## orthorhombic GeSc₂Te₄ (Cccm, No. 66)
PBEsol results
V/N: 28 Å³ per atom

## orthorhombic Co₃NiSi₈ (Cmmm, No. 65), P = 5 GPa
optB88-vdW results
V/N: 13 Å³ per atom